[r2SCAN+rVV10 and r2SCAN] CaYAgTe2Se (space group Cmcm): position of the strongest infrared absorption band = 132 cm^-1, integrated IR intensity (strongest peak) = 356 km/mol, total integrated IR intensity = 1688 km/mol, highest polar LO phonon frequency = 208 cm^-1
[r²SCAN] ThTl3F7 (space group Cmcm, #63): position of the strongest infrared absorption band = 309 cm^-1, integrated IR intensity (strongest peak) = 612 km/mol, total integrated IR intensity = 3542 km/mol, highest polar LO phonon frequency = 473 cm^-1
[r2SCAN+U and HSE06] CrFeLa2O6 (space group P21/c, #14): position of the strongest infrared absorption band = 382 cm^-1, integrated IR intensity (strongest peak) = 1140 km/mol, total integrated IR intensity = 10628 km/mol, highest polar LO phonon frequency = 678 cm^-1
[r²SCAN] PbCl2-type barium difluoride: position of the strongest infrared absorption band = 148 cm^-1, integrated IR intensity (strongest peak) = 167 km/mol, total integrated IR intensity = 682 km/mol, highest polar LO phonon frequency = 377 cm^-1; vs measured: BaF2 (Fm-3m): zone-centre LO phonon = 328 cm⁻¹
[r²SCAN] marcasite-type osmium diphosphide: position of the strongest infrared absorption band = 255 cm^-1, integrated IR intensity (strongest peak) = 972 km/mol, total integrated IR intensity = 2525 km/mol, highest polar LO phonon frequency = 421 cm^-1
[r²SCAN] CaNaP3O9 (space group P-1, #2): position of the strongest infrared absorption band = 886 cm^-1, integrated IR intensity (strongest peak) = 1542 km/mol, total integrated IR intensity = 9138 km/mol, highest polar LO phonon frequency = 1332 cm^-1
[r2SCAN and HSE06] CuV2O6 (space group C2/c): position of the strongest infrared absorption band = 649 cm^-1, integrated IR intensity (strongest peak) = 4895 km/mol, total integrated IR intensity = 10870 km/mol, highest polar LO phonon frequency = 1033 cm^-1
[r²SCAN] alpha-bismuth octaborate: position of the strongest infrared absorption band = 1259 cm^-1, integrated IR intensity (strongest peak) = 3271 km/mol, total integrated IR intensity = 26107 km/mol, highest polar LO phonon frequency = 1558 cm^-1
[r2SCAN+U and HSE06] MoInMg2O6 (space group P1, #1): position of the strongest infrared absorption band = 474 cm^-1, integrated IR intensity (strongest peak) = 1284 km/mol, total integrated IR intensity = 9680 km/mol, highest polar LO phonon frequency = 818 cm^-1
[r2SCAN+U and PBEsol+U] Mn5La4Si4O22 (space group C2/m, #12): position of the strongest infrared absorption band = 458 cm^-1, integrated IR intensity (strongest peak) = 5365 km/mol, total integrated IR intensity = 30746 km/mol, highest polar LO phonon frequency = 1126 cm^-1
[r2SCAN and HSE06] IrZnBaO5 (space group C2/c, #15): position of the strongest infrared absorption band = 579 cm^-1, integrated IR intensity (strongest peak) = 2356 km/mol, total integrated IR intensity = 12175 km/mol, highest polar LO phonon frequency = 807 cm^-1
[r2SCAN+U and HSE06] Mn2Ca2O7 (space group P-1, #2): position of the strongest infrared absorption band = 759 cm^-1, integrated IR intensity (strongest peak) = 1138 km/mol, total integrated IR intensity = 8531 km/mol, highest polar LO phonon frequency = 951 cm^-1
[r²SCAN] SrPd(SeO3)2 (space group C2/c): position of the strongest infrared absorption band = 628 cm^-1, integrated IR intensity (strongest peak) = 1607 km/mol, total integrated IR intensity = 4985 km/mol, highest polar LO phonon frequency = 862 cm^-1
[r2SCAN+rVV10 and r2SCAN] Cd(H2PO4)2·2H2O (space group P21/c, #14): position of the strongest infrared absorption band = 2972 cm^-1, integrated IR intensity (strongest peak) = 5954 km/mol, total integrated IR intensity = 28955 km/mol, highest polar LO phonon frequency = 3393 cm^-1
[r2SCAN+rVV10 and r2SCAN] AgPSe3 (space group C2/m, #12): position of the strongest infrared absorption band = 368 cm^-1, integrated IR intensity (strongest peak) = 459 km/mol, total integrated IR intensity = 1030 km/mol, highest polar LO phonon frequency = 466 cm^-1
[r²SCAN] Ag2La2O2TeS (space group P4mm, #99): position of the strongest infrared absorption band = 284 cm^-1, integrated IR intensity (strongest peak) = 2723 km/mol, total integrated IR intensity = 5825 km/mol, highest polar LO phonon frequency = 518 cm^-1
[r2SCAN+U and HSE06] delafossite silver iron oxide (space group R-3m, #166): position of the strongest infrared absorption band = 329 cm^-1, integrated IR intensity (strongest peak) = 2055 km/mol, total integrated IR intensity = 2846 km/mol, highest polar LO phonon frequency = 651 cm^-1
[r2SCAN+rVV10 and r2SCAN] Sn2BaTe3 (space group P-3m1, #164): position of the strongest infrared absorption band = 24 cm^-1, integrated IR intensity (strongest peak) = 1303 km/mol, total integrated IR intensity = 2700 km/mol, highest polar LO phonon frequency = 144 cm^-1
[r2SCAN and HSE06] CaNbSi2O7 (space group C2): position of the strongest infrared absorption band = 938 cm^-1, integrated IR intensity (strongest peak) = 2302 km/mol, total integrated IR intensity = 11193 km/mol, highest polar LO phonon frequency = 1101 cm^-1
[r²SCAN] blödite-type Na2Cd(SO4)2·4H2O: position of the strongest infrared absorption band = 3463 cm^-1, integrated IR intensity (strongest peak) = 2771 km/mol, total integrated IR intensity = 19096 km/mol, highest polar LO phonon frequency = 3515 cm^-1
[r²SCAN] RbBiF6 (rubidium hexafluorobismuthate) (space group R-3, #148): position of the strongest infrared absorption band = 543 cm^-1, integrated IR intensity (strongest peak) = 427 km/mol, total integrated IR intensity = 1033 km/mol, highest polar LO phonon frequency = 582 cm^-1
[r²SCAN] InScTeO6 (space group P-31c, #163): position of the strongest infrared absorption band = 445 cm^-1, integrated IR intensity (strongest peak) = 1966 km/mol, total integrated IR intensity = 7343 km/mol, highest polar LO phonon frequency = 742 cm^-1
[r²SCAN] Sr2Ge (distrontium germanide) (space group Fm-3m, #225): position of the strongest infrared absorption band = 124 cm^-1, integrated IR intensity (strongest peak) = 678 km/mol, total integrated IR intensity = 678 km/mol, highest polar LO phonon frequency = 162 cm^-1
[r²SCAN] TiHfCa2O6 (space group P21/c, #14): position of the strongest infrared absorption band = 179 cm^-1, integrated IR intensity (strongest peak) = 1474 km/mol, total integrated IR intensity = 14652 km/mol, highest polar LO phonon frequency = 744 cm^-1